First-principles data

| compound | system | theory | remark | metastable trap level E_t − E_v (4−/3−) [eV] | metastable trap depth E_c − E_t (4−/3−) [eV] |
|---|---|---|---|---|---|
| baddeleyite-type hafnium(IV) oxide | La_Hf-W_Hf | hybrid DFT (HSE06) | some electrons of La_Hf–W_Hf(-4) may be the host's own | 5.35 | 0.33 |